Calculated properties

H adatom layer on the (110) face of molybdenum, 1.12 nm² cell by rev-vdW-DF2 → Φ(θ = 8.0 nm⁻²) 4.79 eV, mean net charge per adsorbate from Bader analysis, coverage 8.0 per nm² -0.45 e, Φ(θ = 10.7 nm⁻²) 4.84 eV, mean net charge per adsorbate from Bader analysis, coverage 10.7 per nm² -0.44 e, Φ(θ = 14.3 nm⁻²) 4.85 eV, mean net charge per adsorbate from Bader analysis, coverage 14.3 per nm² -0.43 e
rutile TiO2, (111) film at -1% biaxial strain, space group C2/m, the ideal rutile cell's axes a ≤ b, single domain at 0 K and fixed strain by LDA (remark: the same calculation in r2SCAN+rVV10 missed its lab check; functionals disagree over twofold along one direction; undoped rutile TiO2 comes out much too soft) → mean zero-frequency dielectric permittivity ε(0) 199, static dielectric constant perpendicular to the film 286, ε_a(0) 172, static dielectric tensor component ε_bb 172, static relative permittivity along the c axis 254
the transition state of the gas-phase addition VOCl3 + CH3OH → V(CH3O)(OH)Cl3, singlet path by ωB97X-D3(BJ) → imaginary frequency magnitude 1466 cm-1, sum of Hirshfeld charges on the atoms of the first reactant -0.07 e
orthorhombic Hf0.5Zr0.5O2(100) on amorphous SiO2, Hf atom (bonded to 5 O at 1.94 to 2.32 Å and 1 Zr at 3.38 Å; 1.8 Å from the defect's centre; 1.5 Å into the orthorhombic Hf0.5Zr0.5O2 from the interface) at an O vacancy (charge -2; 1.8 Å into the orthorhombic Hf0.5Zr0.5O2 from the interface) in a stack by PBEsol ΔSCF on HSE06 geometries (remark: atoms' shifts narrowly missed their lab check; one small model of the interface; the alloy is an ordered stand-in; the frozen core made Hf's shifts 21% too large in test molecules) → Hf 4f binding energy shift with respect to the same atom without the defect -1.63 eV, Hf 4f initial-state shift referenced to the same atom without the defect -0.86 eV, final-state (screening) contribution to the Hf 4f binding energy shift relative to the same atom in the defect-free structure -0.77 eV